Computed values

compound  system  functional  E_vac − E_CBM [eV]
scheelite-type hafnium germanate  (001)-oriented surface, d_slab = 7.9 Å  DFT-LDA  4.37